Q: What does r2SCAN+rVV10 with HSE06 band edges give for trigonal Si$_{3}$N$_{4}$(10-10)/YScO$_{3}$(100), coincidence cell 2?
A: The hole barrier from Si$_{3}$N$_{4}$ into YScO$_{3}$ is 1.71 eV and the electron barrier from YScO$_{3}$ into Si$_{3}$N$_{4}$ is 1.55 eV.

Q: What does r2SCAN give for the (101) facet of NaNi$_{4}$Zn$_{8}$ [No. 139] (spin-paired calculation)?
A: The surface energy per unit area is 1.4 J m⁻².

Task: estimate the r2SCAN result for PtSi on amorphous Al$_{2}$O$_{3}$ (remark: a learned potential made the glass).
Answer: work function of the separated electrode 4.87 eV and unrelaxed interfacial separation energy per unit area 1.49 J m⁻²

Q: What does r2SCAN+rVV10 give for BaHI(001) with a Co$_{2}$MnSi(111) overlayer?
A: The d$_{min}$ (film–substrate) is 2.64 angstrom.

Q: What does r2SCAN give for Li in contact with AlGaAs$_{2}$(001)?
A: The areal energy density of the interface is -2.17 J m⁻².

Task: estimate the r2SCAN+rVV10 with HSE06 band edges result for Cu$_{2}$CdSiS$_{4}$(010)/Te$_{3}$SeO$_{8}$(001).
Answer: hole barrier from Cu$_{2}$CdSiS$_{4}$ into Te$_{3}$SeO$_{8}$ 1.70 eV and electron barrier from Te$_{3}$SeO$_{8}$ into Cu$_{2}$CdSiS$_{4}$ 0.140 eV

Q: What does r2SCAN+rVV10 give for C2/m CuAl(001) on P63/mmc CuS(0001)?
A: The interface separation energy is 1.60 J m⁻² and the d$_{min}$ (film–substrate) is 2.27 angstrom.

Task: estimate the r2SCAN with HSE06 band edges result for PtW on amorphous SiO$_{2}$ (remark: a learned potential made the glass; doubtful).
Answer: p-type Schottky barrier 4.54 eV

Task: estimate the r2SCAN+rVV10 result for WSe$_{2}$(0001) with a Cu$_{2}$ZnGeSe$_{4}$(001) overlayer.
Answer: interface separation energy 0.350 J m⁻², d$_{min}$ (film–substrate) 2.52 angstrom and interface dipole potential step ΔV 0.444 eV

Q: What does r2SCAN+rVV10 with HSE06 band edges give for BaS(100)/TiO$_{2}$(100) (P4$_{2}$/mnm)?
A: The hole barrier from BaS into TiO$_{2}$ is 2.56 eV and the electron barrier from TiO$_{2}$ into BaS is 2.25 eV.

Q: What does r2SCAN+rVV10 with HSE06 band edges give for K$_{3}$AuO(110)/Sb$_{2}$Te$_{3}$(0001)?
A: The hole barrier from K$_{3}$AuO into Sb$_{2}$Te$_{3}$ is -0.0452 eV and the electron barrier from Sb$_{2}$Te$_{3}$ into K$_{3}$AuO is 1.15 eV.

Q: What does r2SCAN+rVV10 give for tetragonal BaTiO$_{3}$(100) with a Bi$_{2}$Al$_{4}$O$_{9}$(001) overlayer, coincidence cell 2?
A: The interface separation energy is 0.969 J m⁻², the d$_{min}$ (film–substrate) is 2.01 angstrom and the interface dipole potential step ΔV is -1.10 eV.